Hf3Fe2Ru (P4/mmm) | r2SCAN | resistivity times mean free path along worst axis: 30.2 ×10⁻¹⁶ Ω m²